First-principles data

formula, case, method, remark, result
Ge-Ge scission by HF2⁻(aq) (Ge model cluster: Ge(GeH3)3-GeH3), "3 additional explicit water molecules, 1 M etchant, direct pathway without adduct formation", ωB97M-V/C-PCM//B3LYP-D4, this method missed its lab check, "Gibbs energy change ΔG for forming the prereaction complex from the separated reactants at 25 °C 45.6 kJ mol⁻¹; ΔG of the intermediate vs. separated reactants (bond broken, new group bound to the center, 25 °C) 155.2 kJ mol⁻¹; TS2 free energy vs. free reactants (2 H transfers, 25 °C) 183.5 kJ mol⁻¹; ΔG of the product complex vs. separated reactants (25 °C) 55.3 kJ mol⁻¹"
Ga-As bond breaking by H2SO4(aq) in GaAs modeled as a Ga(OH)2(H2O)-AsH2 cluster, "reactants plus 3 explicit H2O, preformed etchant complex conc. 1 M, incoming group attaches to the metal first", LC-ωPBE-D3(BJ)/SMD//B3LYP-D4, this method missed its lab check; includes the metal's uptake of water; the metal may hold too few waters, "Gibbs energy change ΔG for forming the prereaction complex from the separated reactants at 25 °C -37.1 kJ mol⁻¹; free energy of TS1 (H transfer) relative to isolated reactants at 25 °C 7.5 kJ mol⁻¹; Gibbs energy of the first intermediate relative to the separated reactants (with the bond whole and no new group other than water on the metal, 25 °C) -18.8 kJ/mol; ΔG_TS2 relative to the free reactants (Ga-O bond forming, T = 25 °C) -13.9 kJ mol⁻¹; Gibbs free energy change at 25 °C from the separated reactants to the second intermediate, with the bond intact and a new non-water ligand on the metal center -40.4 kJ mol⁻¹; ΔG‡ for Ga-As bond cleavage via TS3 measured from the separated reactants at 25 °C -25.9 kJ mol⁻¹"
HF2⁻ attack on a Si(CH3)(OH)2-NHSiH3 cluster representing SiCN with Si–N bond rupture in aqueous medium, "plus 3 explicit H2O, etchant conc. 1 M, proceeding associatively", ωB97M-V/C-PCM//B3LYP-D4, this method missed its lab check, "Gibbs energy change ΔG for forming the prereaction complex from the separated reactants at 25 °C 17.0 kJ mol⁻¹; ΔG_TS1 relative to the sum of the isolated reactants (Si–F bond making, T = 25 °C) 75.9 kJ mol⁻¹; Gibbs free energy of the intermediate (adduct) relative to the separated reactants at 25 °C 18.9 kJ mol⁻¹; ΔG of the product complex vs. separated reactants (25 °C) -21.3 kJ mol⁻¹"
aqueous cleavage of the Si-Br bond of Si(SiH3)3-Br (a cluster model of silicon after a halogen's etch) by water (helped by NH4⁺), "plus 3 explicit H2O, etchant conc. 1 M, proceeding associatively", r2SCAN-D4/SMD//B3LYP-D4, this method missed its lab check, "Gibbs energy change ΔG for forming the prereaction complex from the separated reactants at 25 °C 33.2 kJ mol⁻¹; ΔG_TS1 relative to the sum of the isolated reactants (Si–O bond making, T = 25 °C) 39.0 kJ mol⁻¹; Gibbs free energy of the intermediate (adduct) relative to the separated reactants at 25 °C 26.0 kJ mol⁻¹; Gibbs energy of the Si–Br cleavage/H-transfer transition state TS2 at 25 °C relative to the reactants at infinite separation 24.3 kJ mol⁻¹; ΔG of the product complex vs. separated reactants (25 °C) 1.8 kJ mol⁻¹"